Simulation summary

Tm2 Zn17 [R-3m, No. 166] by r2SCAN → mass per unit volume 8.32 g/cm3, decomposition energy ΔE_d (compound minus competing phases) -26 meV atom⁻¹, Fermi-level density of states 0.21 per eV per atom
Be3 Cu1 [P63/mmc, No. 194] by r2SCAN → mass per unit volume 4.27 g/cm3, decomposition energy ΔE_d (compound minus competing phases) 53 meV atom⁻¹, atomization energy per atom 3.89 eV atom⁻¹, Fermi-level density of states 0.20 per eV per atom
Cl6 O1 S1 W1 [C2, No. 5] by r2SCAN+rVV10 → mass per unit volume 3.32 g/cm3, decomposition energy ΔE_d (compound minus competing phases) 47 meV atom⁻¹, atomization energy per atom 3.49 eV atom⁻¹
Ca3Sc2Si3O12 garnet by r2SCAN → mass per unit volume 3.52 g/cm3, decomposition energy ΔE_d (compound minus competing phases) -41 meV atom⁻¹, atomization energy per atom 6.58 eV atom⁻¹
Hg3(SO4)S2 [Cm] by rev-vdW-DF2 → mass per unit volume 6.67 g/cm3, decomposition energy ΔE_d (compound minus competing phases) 11 meV atom⁻¹
BaGaSi [P-6m2] by r2SCAN → mass per unit volume 4.87 g/cm3, decomposition energy ΔE_d (compound minus competing phases) -6 meV atom⁻¹, atomization energy per atom 3.74 eV atom⁻¹, Fermi-level density of states 0.40 per eV per atom
GeWO4 [P2/c] by r2SCAN+D4 → mass per unit volume 6.46 g/cm3
Na3BaCaN [P3m1] by r2SCAN → mass per unit volume 2.16 g/cm3, decomposition energy ΔE_d (compound minus competing phases) 43 meV atom⁻¹, atomization energy per atom 2.36 eV atom⁻¹, Fermi-level density of states 0.43 per eV per atom